1. SiH2Cl2 on Si-terminated NiSi2(111) with a preadsorbed CH2CHCH2 density of 5.2 × 10¹⁴ cm⁻², surface cell area 1.15 nm²: rev-vdW-DF2 (remark: the surface itself rearranges; the layer has a lower arrangement that the search missed; the search may have missed a lower arrangement of the layer) d(Cl–Si) in the adsorbate 2.06 angstrom, d(Si–H) in the adsorbate 1.48 angstrom
2. SiCl4 adsorbed on Ru/Si-terminated CsCl-type RuSi(110) precovered with 2.1 tmm per nm², 0.97 nm² cell, tmm: trimethylenemethane: rev-vdW-DF2 d(Cl–Si) in the adsorbate 2.04 angstrom